Computed values

* a-SiO₂ with 4.1 surface OH sites per nm², etch step (*O)SiF3 + HF(g) + iPrOH(g) → *OH + CH3(CH(CH3)(OH))(g) + SiF4(g) (HF breaking the last Si-O back bond, with iPrOH as the proton's relay; once the site has reacted with 2 HF), at the Si that starts bonded to F at 1.56, F at 1.57, F at 1.57 and O at 1.60 Å, whose 1.60 Å bond breaks, 1.45 nm² cell: r2SCAN+rVV10 (remark: not checked against measurements; one patch of a glass that a learned potential made; one site of one small amorphous model; the surface is metastable, as it has a lower form) coadsorption energy E_coads of both reactant molecules (negative = bound) -1.43 eV, reaction energy from separated reactants to separated products -0.20 eV, energy of the adsorbed products relative to the separated reactants -0.82 eV, product desorption energy (total for both gas molecules) 0.62 eV